Calculated properties

At the transition-state theory with Eckart tunneling on CCSD(T)//ωB97X-D3(BJ) level, the abstraction reaction Pt(CH₃)₂(CO)₂ + O → Pt(CH₂)(CH₃)(CO)₂ + OH in the gas phase (remark: not checked against measurements; its basis overbinds saddles with such heavy atoms, so the barrier is probably too low) shows a log10 of the rate constant in cm³ molecule⁻¹ s⁻¹ (100 °C, high-pressure limit) of -14.7, a log10 of the rate constant in cm³ molecule⁻¹ s⁻¹ (200 °C, high-pressure limit) of -14.1, a log10 of the rate constant in cm³ molecule⁻¹ s⁻¹ (300 °C, high-pressure limit) of -13.7 and a log10 of the rate constant in cm³ molecule⁻¹ s⁻¹ (400 °C, high-pressure limit) of -13.4.
According to transition-state theory with Eckart tunneling on CCSD(T)//ωB97X-D3(BJ), the protonolysis reaction Ta(CH₃)₃(OH)Cl(g) + H₂O(g) → Ta(CH₃)₃(OH)₂(g) + HCl(g) (remark: the same calculation in ωB97M-V missed its lab check on rates; its basis overbinds saddles with such heavy atoms, so the barrier is probably too low) has a log10 of the rate constant in cm³ molecule⁻¹ s⁻¹ (100 °C, high-pressure limit) of -18.7, a log10 of the rate constant in cm³ molecule⁻¹ s⁻¹ (200 °C, high-pressure limit) of -17.6, a log10 of the rate constant in cm³ molecule⁻¹ s⁻¹ (300 °C, high-pressure limit) of -16.8 and a log10 of the rate constant in cm³ molecule⁻¹ s⁻¹ (400 °C, high-pressure limit) of -16.2.